Computed values

Task: estimate the B3LYP-D4/C-PCM with 12 explicit outer waters result for [Ce(NH3)(OH)(H2O)6]²⁺(aq) (square antiprismatic, doublet).
Answer: average Ce–N distance for coordinated ammonia 2.645 Å, d_avg(Ce–OH) 2.399 Å, mean Ce–O(water) bond distance 2.626 Å, nHB donated to outer-shell waters 13 and H-bond count with outer waters (solute as acceptor) 7

Task: estimate the B3LYP-D4/C-PCM with 12 explicit outer waters result for aqueous [Ce(NH3)(OH)(H2O)7]³⁺ (capped square antiprismatic, singlet).
Answer: average Ce–N distance for coordinated ammonia 2.589 Å, d_avg(Ce–OH) 2.065 Å, mean Ce–O(water) bond distance 2.546 Å, nHB donated to outer-shell waters 13 and H-bond count with outer waters (solute as acceptor) 2